DFT results

1. AcB$_{6}$C$_{3}$La$_{2}$Ni$_{6}$(1 1 4) surface in I4/mmm, spin polarization neglected: r²SCAN surface energy σ 1.3 J m⁻²
2. BaHgS2 in I4/mcm, (312) surface: r²SCAN+rVV10 (remark: perhaps lowered by a distortion) surface energy σ 0.5 J m⁻²
3. Bi$_{3}$Nb$_{2}$Sc$_{3}$(0001) surface in P6$_{3}$/mcm: r²SCAN+rVV10 surface energy σ 1.2 J m⁻²
4. Sr3SiO in Pnma, (100) surface: r²SCAN surface energy σ 0.6 J m⁻²